Simulation summary

| Formula | Case | Method | Remark | Ionization potential [eV] |
|---|---|---|---|---|
| CdF2 | nanosheet, bilayer, one layer rotated by 180°, F directly above Cd | LDA | doubtful | 8.8 |
| LaLuGeI2 | nanosheet, bilayer, one layer rotated by 180°, I directly above Lu | PBEsol+D3(BJ) | doubtful: the smearing may have much effect on the result | 4.4 |
| SnSSe | nanosheet, double layer, interlayer rotation 180°, Se–Se eclipsed across the interface | PBE0@PBE | doubtful | 7.3 |
| PtSSe | nanosheet, 2L, parallel orientation, S eclipsing S | PBE | doubtful | 4.6 |
| InSe | nanosheet | HSE06 | - | 6.5 |
| PbBi2Te4 | sheet | rev-vdW-DF2 | - | 5.6 |
| ordered In0.5Ga0.5Se | nanosheet, bilayer, one layer rotated by 180°, Se directly above In | r2SCAN+rVV10 | doubtful | 6.1 |
| ordered In0.5Ga0.5S | nanosheet, 2L, parallel orientation, S eclipsing S | rev-vdW-DF2 | doubtful | 6.6 |
| MgCl2 | nanosheet, 2L, parallel, top-layer Cl over bottom-layer Mg | PBE+D3(BJ) | - | 8.2 |
| PtSeTe | nanosheet, 2L, parallel, top-layer Te over bottom-layer Se | PBE+D3(BJ) | doubtful | 5.4 |
| InGaSeTe | nanosheet, bilayer, one layer rotated by 180°, Te directly above In | PBE+D3(BJ) | doubtful | 5.6 |
| SnS2 | nanosheet, bilayer, one layer rotated by 180°, S directly above Sn | LDA | - | 6.9 |